Calculated properties

When germanium-site phosphorus (P_Ge) (site 2 of 2) in Si4CGe3 (Amm2, orthorhombic) (1 in 12) is calculated with PBEsol, the average DOS within approximately ±0.4 eV of the Fermi level is 0.142 states/eV per atom.

We ran PET-OMat-S (machine-learned potential) on YScIn2Al8N12 (Cm) and found that its enthalpy of formation is -1.22 eV atom⁻¹.

We ran PBE+D3(BJ) on the neutral oxygen self-interstitial (O_i) in alpha-Bi2SeO5 (32-atom cell, from the pure elements) and found that its formation energy E_f is -0.33 eV.

We ran PBEsol on a (001)-oriented MoAl12 surface (Im-3, cubic) (11.3 Å film) and found that its work function φ is 4.10 eV.

When CaAgAs (P-62m) is calculated with PET-MAD-S 1.6 (machine-learned potential), the maximum zone-centre vibrational frequency of the computational cell is 238.6 cm^-1.

We ran PBE on a (001)-oriented ruthenium dioxide surface (P42/mnm, tetragonal) (4.6 Å film) (remark: doubtful: it includes the strain energy of another functional's geometry) and found that its surface energy σ is 2.02 J m-2.

We ran r²SCAN on platinum-site gold (Au_Pt) in RuIrPtNiAl4 (Pmmm, orthorhombic) (1 in 4) and found that its ΔE_sub is 1.80 eV.

We ran PBE on a (010) thin film of IrNiSi2 (about 12 Å thick (on the ordered crystal's own axes)) and found that its lattice parameter along the a axis is 3.319 Å, its b lattice parameter is 5.418 Å, its average nearest-neighbor distance is 2.327 Å and its thickness between the outermost atoms is 10.77 Å.

When I substituting for S (site 1 of 3) in a sheet of TaSn2S3Se3 (1 in 9) is calculated with r²SCAN, the ΔE_sub is 0.10 eV.

When a two-dimensional (2D) nanosheet of WMoS4 (Pmmn, orthorhombic) (2 layers) is calculated with PBE (remark: doubtful), the electron effective mass m* is 0.82 m_e.

We ran PBE on a (001)-oriented FeB-type titanium monoboride surface (6.8 Å film) and found that its work function φ is 3.63 eV.

We ran PBEsol on In4GaPAs4 (R3m, rhombohedral) and found that its lowest zone-center optical phonon frequency (negative if imaginary) is 31.65 cm^-1.

We ran HSE06@PBE on ZnLa2P2Te (P-6m2) and found that its calculated minimum direct band gap is 2.425 eV.

We ran PET-MAD-S 1.6 (machine-learned potential) on a (010)-oriented baddeleyite-type hafnium oxide surface (10.3 Å film) and found that its surface energy σ is 2.82 J m-2.

When a (110)-oriented ScInN2 surface (P4/mmm, tetragonal) (11.4 Å film) is calculated with PBEsol, the electron affinity is 3.78 eV.

We ran r²SCAN+rVV10 on Ti2GeO6 (C2) (remark: doubtful: it includes the strain energy of another functional's geometry) and found that its E_mix (ref. GeO2 and TiO2, both P3221) is 3.743 meV per atom.

We ran SevenNet-0 (machine-learned potential) on RuNi (C2/m, monoclinic) and found that its enthalpy of formation is 0.10 eV atom⁻¹.

When MoCoNiCu (I-4m2) is calculated with PET-OMat-S (machine-learned potential), the elastic stiffness constant C44 is 103.7 GPa, the ν_H is 0.348, the polycrystalline longitudinal elastic wave velocity v_l is 5.685 km s⁻¹, the transverse elastic wave velocity in the polycrystal is 2.741 km s⁻¹ and the Debye temperature from elastic constants is 400.3 K.

We ran PBE+D3(BJ) on niobium disulfide (P63mc, hexagonal) and found that its average volume per atom is 18.5 Å³/atom.

When Pb2ZrHfO6 (I4/m) is calculated with PBEsol, the calculated density is 9.397 g cm⁻³, the average nearest-neighbor distance is 2.184 Å, the lattice parameter along the a axis is 5.757 Å, the lattice parameter c is 8.318 Å and the average distance d_avg from Pb to the 8 nearest atoms is 2.753 Å.

When a neutral phosphorus monovacancy (V_P) in cristobalite-type boron phosphate (I-4, tetragonal) (30-atom cell) is calculated with SCAN, the net spin magnetisation per cell is 1 μ_B and the largest local spin magnetic moment μ_spin is 0.204 μ_B.

When a neutral Zr vacancy (next to 2 C and 4 N) in Zr2CN (Pmmm) (under +3% of biaxial strain in the (100) plane ({110} on the underlying cubic axes), 32-atom cell) is calculated with r²SCAN+SOC, the average DOS within approximately ±0.4 eV of the Fermi level is 0.190 states/eV per atom.

We ran r²SCAN on a neutral gold antisite on the gallium site (Au_Ga) in Au2InGa2 (P63/mmc, hexagonal) (30-atom cell) and found that its average outward relaxation of the first-neighbor shell around the defect is 0.165 Å and its largest displacement magnitude among host-lattice atoms is 0.197 Å.

We ran PBE+D3(BJ) on a two-dimensional (2D) nanosheet of rhombohedral bismuth selenide (R-3m, rhombohedral) (1 layer) and found that its electron affinity is 4.99 eV.